According to DFT (PBE), Mg2(H2PO2)3(OH) [C2] has a volume of 16.1 Å^3/atom.

According to r2SCAN+rVV10, CuBe3S4 [Pmm2] has a volume of 15.0 Å^3/atom.

According to DFT (PBE), Li₂SrCl₄ [#40] has a net spin moment of 0.00 μB per atom.

According to DFT (PBE), TmCrO4 [I41/amd] has a shear modulus of 50 GPa and a Young's modulus (Y) of 133 GPa.

According to r2SCAN+rVV10, Nb₄SiTe₄ [#55] has a volume of 26.3 Å^3/atom.

At the DFT (PBE) level, Cs₂MgGeSe₄ [#5] shows a volume of 37.6 Å^3/atom.

According to the learned potential PET-OMATPES, at its own relaxed structure and not DFT's, HfCrB₄ [#65] has a volume V after geometry optimisation with a machine-learned force field of 8.83 Å^3/atom, a formation energy from a machine learning potential at its own optimized geometries of -0.723 eV/atom and a ΔE_MLIP vs. competing phases (all phases MLIP-relaxed) of 27 meV per atom.

At the DFT (r2SCAN) level, Be3RhN3 [P63/mmc] shows a volume of 7.8 Å^3/atom.

According to DFT (r2SCAN), LiNiZnSi [F-43m] has a shear modulus of 57 GPa and a Young's modulus (Y) of 147 GPa.

At the r2SCAN+rVV10 level, Rb₃MoI₃Br₃ [#173] shows a largest atom-resolved magnetic moment of 2.19 μB, a Js of 0.00 T and an energy by which FM order is favored over the best competing order of -2 meV per magnetic atom.

At the DFT (r2SCAN) level, Mn2IrPtAl [Cmmm] shows a mass per unit volume of 12.01 g/cc, an E_compound − E_competing phases of 82 meV per atom, an energy of cohesion of 5.24 eV/atom and a DOS at the Fermi level of 0.24 per eV per atom.

At the hybrid DFT (HSE06) level, ErSF [#129] (remark: 4f levels left out) shows a calculated band gap of 2.14 eV.